Q: What does DFT-HSE06 give for gamma-CsI$_{3}$Pb (space group Pnma)?
A: The calculated smallest valence-to-conduction band gap at the same k-point is 3.304 eV.